An ordered monolayer of the carboxylic acid C3H6O2 (R-COOH → RCOO* + H*, R = ethyl, H* on a surface anion) on clean GaN(10-10) surface was studied in r²SCAN+rVV10 on rev-vdW-DF2 geometries (remark: not checked against measurements; a small difference, which magnifies errors), where its ΔE per added molecule (2.43 → 3.04 molecules/nm², ΔE < 0 favorable) equals -3.8 eV and its ΔE per added molecule (3.04 → 4.06 molecules/nm², ΔE < 0 favorable) equals -2.4 eV.
Within rev-vdW-DF2, an ordered monolayer of the phosphonic acid C10H6F17O3P (R-PO(OH)2 → RPO3H* + H*, R = 1H,1H,2H,2H-perfluorodecyl, H* on a surface anion) on bare hexagonal La2O3(0001) (remark: not checked against measurements; a small difference, which magnifies errors; at one density or more, protons moved, so the layer isn't quite the equation's product; at one density or more, includes a rearrangement of the surface) is found to have a ΔE per added molecule (2.49 → 2.99 molecules/nm², ΔE < 0 favorable) of -4.4 eV and a ΔE per added molecule (2.99 → 3.74 molecules/nm², ΔE < 0 favorable) of -3.3 eV.
Within optB88-vdW on rev-vdW-DF2 geometries, an ordered monolayer of the thiol C11H24OS (R-SH → RS* + ½ H2, R = 11-hydroxyundecyl) on bare (110)-oriented tantalum surface (remark: not checked against measurements; a small difference, which magnifies errors) is found to have a ΔE per added molecule (3.72 → 4.35 molecules/nm², ΔE < 0 favorable) of -3.5 eV and a ΔE per added molecule (4.35 → 5.21 molecules/nm², ΔE < 0 favorable) of -3.7 eV.
Within optB88-vdW on rev-vdW-DF2 geometries, an ordered monolayer of the amine C12H27N (R-NH2 → RNH2*, R = dodecyl) on bare tetragonal SrTiO3(001), SrO-ended (remark: not checked against measurements; a small difference, which magnifies errors) is found to have a ΔE per added molecule (3.30 → 4.95 molecules/nm², ΔE < 0 favorable) of -2.2 eV.
Within rev-vdW-DF2, an ordered monolayer of the amine C6H7N (R-NH2 → RNH2*, R = phenyl) on bare Re(0001) (remark: not checked against measurements; a small difference, which magnifies errors; at one density or more, not every molecule is bonded to the surface; at one density or more, a ring has leant over, and binds through its carbons) is found to have a ΔE per added molecule (3.81 → 4.36 molecules/nm², ΔE < 0 favorable) of 0.9 eV.
Within r²SCAN+rVV10 on rev-vdW-DF2 geometries, an ordered monolayer of the thiol C12H26S (R-SH → RS* + ½ H2, R = dodecyl) on bare TiC(100) (remark: not checked against measurements; a small difference, which magnifies errors) is found to have a ΔE per added molecule (3.57 → 4.29 molecules/nm², ΔE < 0 favorable) of -0.5 eV and a ΔE per added molecule (4.29 → 5.36 molecules/nm², ΔE < 0 favorable) of -1.3 eV.
Within BEEF-vdW on rev-vdW-DF2 geometries, an ordered monolayer of the sulfonic acid C18H38O3S (R-SO3H → RSO3* + ½ H2, R = octadecyl) on bare (111)-oriented iridium surface (remark: not checked against measurements; a thicker slab probably binds a little more strongly; a small difference, which magnifies errors) is found to have a ΔE per added molecule (3.93 → 4.49 molecules/nm², ΔE < 0 favorable) of -0.7 eV and a ΔE per added molecule (4.49 → 5.24 molecules/nm², ΔE < 0 favorable) of 0.1 eV.
Within BEEF-vdW on rev-vdW-DF2 geometries, an ordered monolayer of the thiol C11H22S (R-SH → RS* + ½ H2, R = undec-10-enyl) on bare (111)-oriented silver surface (remark: not checked against measurements; without the metal adatoms that real thiolates bind; a small difference, which magnifies errors) is found to have a ΔE per added molecule (3.97 → 4.63 molecules/nm², ΔE < 0 favorable) of -0.5 eV and a ΔE per added molecule (4.63 → 5.56 molecules/nm², ΔE < 0 favorable) of 0.3 eV.
Within optB88-vdW on rev-vdW-DF2 geometries, an ordered monolayer of the phosphonic acid C6H2F5O3P (R-PO(OH)2 → RPO3H* + H*, R = pentafluorophenyl, H* on a surface anion) on bare α-Al2O3(0001) slab (remark: not checked against measurements; a small difference, which magnifies errors; at one density or more, protons moved, so the layer isn't quite the equation's product; at one density or more, includes a rearrangement of the surface) is found to have a ΔE per added molecule (2.04 → 2.56 molecules/nm², ΔE < 0 favorable) of -5.8 eV and a ΔE per added molecule (2.56 → 3.41 molecules/nm², ΔE < 0 favorable) of -2.6 eV.
Within r²SCAN+rVV10 on rev-vdW-DF2 geometries, an ordered monolayer of the amine C10H6F17N (R-NH2 → RNH2*, R = 1H,1H,2H,2H-perfluorodecyl) on bare (100)-oriented copper surface (remark: not checked against measurements; a small difference, which magnifies errors) is found to have a ΔE per added molecule (2.25 → 2.63 molecules/nm², ΔE < 0 favorable) of -1.7 eV and a ΔE per added molecule (2.63 → 3.16 molecules/nm², ΔE < 0 favorable) of -1.8 eV.
Within rev-vdW-DF2, an ordered monolayer of the alkyne C20H38 (R-C≡CH → RCC* + ½ H2, R = octadecyl) on clean NiAl(110) surface (remark: not checked against measurements; a small difference, which magnifies errors) is found to have a ΔE per added molecule (3.46 → 4.33 molecules/nm², ΔE < 0 favorable) of -3.3 eV.
An ordered monolayer of the phosphonic acid C8H19O3P (R-PO(OH)2 → RPO3H* + ½ H2, R = octyl) on bare CoSi2(111), ending in a Si-Co-Si trilayer was studied in r²SCAN+rVV10 on rev-vdW-DF2 geometries (remark: not checked against measurements; a small difference, which magnifies errors; at one density or more, a packing that reacted further is lower, so the layer may not last; at one density or more, a proton has passed between the heads, so the equation gives their average form; at one density or more, includes a rearrangement of the surface), where its ΔE per added molecule (3.28 → 4.10 molecules/nm², ΔE < 0 favorable) equals -2.9 eV.
Within optB88-vdW on rev-vdW-DF2 geometries, an ordered monolayer of the aminosilane C14H16F17NSi (O-H* + R-SiMe2(NMe2) → O-SiMe2R* + HNMe2, R = 1H,1H,2H,2H-perfluorodecyl) on Si(111), with one OH on each top Si atom (remark: not checked against measurements; a small difference, which magnifies errors) is found to have a ΔE per added molecule (2.23 → 2.61 molecules/nm², ΔE < 0 favorable) of -1.3 eV and a ΔE per added molecule (2.61 → 3.13 molecules/nm², ΔE < 0 favorable) of -0.1 eV.
An ordered monolayer of the phosphonic acid C7H9O3P (R-PO(OH)2 → RPO3H* + ½ H2, R = benzyl) on bare (110)-oriented tungsten surface was studied in BEEF-vdW on rev-vdW-DF2 geometries (remark: not checked against measurements; a small difference, which magnifies errors), where its ΔE per added molecule (3.54 → 4.04 molecules/nm², ΔE < 0 favorable) equals -2.3 eV and its ΔE per added molecule (4.04 → 4.72 molecules/nm², ΔE < 0 favorable) equals -1.2 eV.
Within r²SCAN+rVV10 on rev-vdW-DF2 geometries, an ordered monolayer of the alkene C14H28 (C-H* + R-CH=CH2 → C-CH2CH2R*, R = dodecyl) on H-terminated diamond(111), with one H on each top C atom (remark: not checked against measurements; a small difference, which magnifies errors) is found to have a ΔE per added molecule (3.65 → 4.56 molecules/nm², ΔE < 0 favorable) of -1.9 eV and a ΔE per added molecule (4.56 → 5.21 molecules/nm², ΔE < 0 favorable) of -1.1 eV.
An ordered monolayer of the phosphonic acid C8H19O3P (R-PO(OH)2 → RPO3* + H2, R = octyl) on bare (111)-oriented platinum surface was studied in rev-vdW-DF2 (remark: not checked against measurements; a small difference, which magnifies errors), where its ΔE per added molecule (3.75 → 4.28 molecules/nm², ΔE < 0 favorable) equals -0.8 eV and its ΔE per added molecule (4.28 → 5.00 molecules/nm², ΔE < 0 favorable) equals 0.0 eV.
An ordered monolayer of the alkyne C8H6 (R-C≡CH → RCC* + ½ H2, R = phenyl) on bare Al(111) was studied in BEEF-vdW on rev-vdW-DF2 geometries (remark: not checked against measurements; a thicker slab binds a little more weakly; a small difference, which magnifies errors), where its ΔE per added molecule (3.63 → 4.15 molecules/nm², ΔE < 0 favorable) equals -1.1 eV and its ΔE per added molecule (4.15 → 4.84 molecules/nm², ΔE < 0 favorable) equals -0.8 eV.
Within r²SCAN+rVV10 on rev-vdW-DF2 geometries, an ordered monolayer of the amine C6H7N (R-NH2 → RNH2*, R = phenyl) on bare (111)-oriented gold surface (remark: not checked against measurements; without the herringbone reconstruction; a small difference, which magnifies errors; at one density or more, no molecule is bonded to the surface; at one density or more, not every molecule is bonded to the surface) is found to have a ΔE per added molecule (3.92 → 4.58 molecules/nm², ΔE < 0 favorable) of 0.1 eV.
An ordered monolayer of the carboxylic acid C9H18O2 (R-COOH → RCOO* + H*, R = octyl, H* on a surface anion) on clean MgO(100) surface was studied in rev-vdW-DF2 (remark: not checked against measurements; a small difference, which magnifies errors), where its ΔE per added molecule (3.25 → 3.79 molecules/nm², ΔE < 0 favorable) equals -2.1 eV and its ΔE per added molecule (3.79 → 4.55 molecules/nm², ΔE < 0 favorable) equals -2.5 eV.
Within optB88-vdW on rev-vdW-DF2 geometries, an ordered monolayer of the carboxylic acid C12H24O2 (R-COOH → RCOO* + ½ H2, R = undecyl) on bare (111)-oriented nickel surface (remark: not checked against measurements; a small difference, which magnifies errors) is found to have a ΔE per added molecule (3.85 → 4.81 molecules/nm², ΔE < 0 favorable) of -2.4 eV and a ΔE per added molecule (4.81 → 5.50 molecules/nm², ΔE < 0 favorable) of -1.9 eV.
Within BEEF-vdW on rev-vdW-DF2 geometries, an ordered monolayer of the amine C4H11N (R-NH2 → RNH2*, R = butyl) on clean RuAl(110) surface (remark: not checked against measurements; r2SCAN+rVV10's magnetism here may be an artefact; a small difference, which magnifies errors) is found to have a ΔE per added molecule (3.19 → 3.99 molecules/nm², ΔE < 0 favorable) of -0.4 eV and a ΔE per added molecule (3.99 → 5.32 molecules/nm², ΔE < 0 favorable) of -0.6 eV.
An ordered monolayer of the alcohol C18H38O (R-OH → RO* + H*, R = octadecyl, H* on a surface anion) on clean AlN(10-10) surface was studied in rev-vdW-DF2 (remark: not checked against measurements; a small difference, which magnifies errors), where its ΔE per added molecule (2.59 → 3.24 molecules/nm², ΔE < 0 favorable) equals -4.6 eV and its ΔE per added molecule (3.24 → 4.32 molecules/nm², ΔE < 0 favorable) equals -4.6 eV.
An ordered monolayer of the amine C4H11N (R-NH2 → RNH2*, R = butyl) on bare (111)-oriented rhodium surface was studied in r²SCAN+rVV10 on rev-vdW-DF2 geometries (remark: not checked against measurements; a small difference, which magnifies errors), where its ΔE per added molecule (4.02 → 4.60 molecules/nm², ΔE < 0 favorable) equals -0.6 eV and its ΔE per added molecule (4.60 → 5.36 molecules/nm², ΔE < 0 favorable) equals -1.0 eV.
Within optB88-vdW on rev-vdW-DF2 geometries, an ordered monolayer of the thiol C8H18S (R-SH → RS* + H*, R = octyl, H* on a surface anion) on clean RuO2(110) surface (remark: not checked against measurements; r2SCAN+rVV10's magnetism here may be an artefact; a small difference, which magnifies errors; at one density or more, a packing that reacted further is lower, so the layer may not last; at one density or more, without spin, though the layer may be magnetic) is found to have a ΔE per added molecule (3.40 → 5.10 molecules/nm², ΔE < 0 favorable) of -2.1 eV.